Computed values

- gadolinium yttrium oxide Gd3YO6 (R-3, No. 148): Boltzmann equation in r2SCAN (remark: without scattering by spins) ratio of the lattice thermal conductivity in r2SCAN at 300 K in the best direction to that in the worst 1.1, lattice thermal conductivity in r2SCAN at 300 K in the worst direction 9.54 W/(m K), mean lattice thermal conductivity at 300 K by the Boltzmann equation in r2SCAN 10.16 W/(m K)